First-principles data

| Formula | Symmetry | Case | Theory | Remark | Isotropic part of the ²⁹Si hyperfine tensor [MHz] | Axial component b of the ²⁹Si hyperfine tensor (A∥ = a + 2b) [MHz] |
|---|---|---|---|---|---|---|
| 4H-SiC | P6$_3$mc | Hg on the Si site, 4H polytype, charge 0, spin 1, on the hexagonal site of Si, about Cs symmetry, nucleus: Si with 4 C at 1.85 to 1.89 Å, 1.85 Å from the atom with the most spin, mean of 4 alike | DD-PBE0 on HSE06 geometries | the isotropic part lacks core polarization | 8.74 | -0.22 |